DFT results

As_Si at the a-Ti$_{0.50}$Si$_{0.50}$/Si contact (plane 4, site 1, 4 Si neighbours, wide sample 5); a tunnelling model on HSE06 + SOC; log₁₀ of contact resistivity ρ$_{c}$ in Ω-cm²: -9.36
oxidative addition of the ClH$_{2}$Si–OCH$_{3}$ bond to Al(SiH$_{3}$); CCSD(T) (PySCF, jul-cc-pV(D+d)Z); binding energy of the pre-reaction complex: 30.89 kJ mol⁻¹; insertion barrier height: -10.57 kJ mol⁻¹; ΔE of reaction: -144.55 kJ mol⁻¹
Ge diffusion via the Si³⁺-NH-Ge path, with NH on the O site and Ge on the Si⁴⁺ site, at a -6.0%-strained Si(110)/SiO$_{2}$ interface (model C, across site 3, ∠Si-O-Si = 130°); HSE06 (VASP, on relaxed structures); energy of formation relative to the atom in the silicon crystal: 4.70 eV; ΔE of the hop: -1.64 eV
Ru (11$\bar{2}$2) GB with interstitial S (site 2) and a host vacancy (loose site); PET-MAD (a learned potential, grain ang: 16, relaxed ang: 12); ΔE$_{seg}$ per defect: -1.33 eV; grain boundary formation energy: 0.248 J m-2; grain boundary excess volume: 0.646 Å
Tl hopping along Si³⁺-O-Si³⁺ at a rough Si(001)/SiO2 interface (across 21: Si-O-Si 146°); PET-MAD (a learned potential); energy of formation relative to the atom in the silicon crystal: -1.94 eV; activation barrier E$_{a}$ for the diffusion jump: 5.02 eV
O* on Tc_ML/Ru/Tc(0001); PET-MAD (a learned potential); oxygen adsorption energy (θ = 1/4 ML): -4.54 eV; differential O chemisorption energy (1/4 → 1/2 ML): -4.33 eV; energy of adsorption of additional oxygen from 1/2 up to 1 monolayer coverage: -4.02 eV; ν(O–surface) at 1/4 ML coverage: 518 cm-1
oxygen chemisorbed on a one-atom-thick copper overlayer on the (0001) face of ruthenium at +3.8 percent strain; PET-MAD (a learned potential); oxygen adsorption energy (θ = 1/4 ML): -2.99 eV; differential O chemisorption energy (1/4 → 1/2 ML): -2.16 eV; energy of adsorption of additional oxygen from 1/2 up to 1 monolayer coverage: -0.912 eV; ν(O–surface) at 1/4 ML coverage: 349 cm-1
a (31-40) grain boundary in Ru with its roomy atom taken out; LDA (SIESTA, on a learned potential's structure, single-ζ); RA product: 0.7795 fΩ m²
S for Si in plane 1 (site 5, with 3 Ti and 2 Si as neighbours) at a contact of amorphous Ti0.50Si0.50 on Si, wide sample 4; r²SCAN; change in volume relative to the undoped structure: 15.3 Å^3; residual energy following removal of the dopant impurity: -4e-05 eV; size of the volume change retained after the dopant is taken out: 0.25 Å^3
Ru (11$\bar{2}$1) GB with O segregated to interstitial site 1 and S to interstitial site 2; r²SCAN; ΔE$_{seg}$ per defect: -0.332 eV; grain boundary formation energy: 0.512 J m-2; grain boundary excess volume: 1.05 Å; RA product: 1.112 fΩ m²
sample 15 of Si$_{0.5}$Ge$_{0.5}$ contacted by amorphous Ti$_{0.50}$(Si,Ge)0.50 with the Si atom at site 1 of plane 2 (adjacent to 2 Ge and 2 Si) replaced by P; HSE06 + SOC; energy change on segregation from the bulk: -1.14 eV; n-SBH change: -0.389 eV
Ge jump along Si(0)–C–NH with C substituted for Si(I) and NH for O at the SiO$_{2}$/Si(110) interface (model A, entry 46, r(Si–Si) = 2.36 Å, θ(Si–O–Si) = 146°, strain ε = +6.0%); PET-MAD (a learned potential); ΔE of the hop: -0.260 eV; activation barrier E$_{a}$ for the diffusion jump: 0.211 eV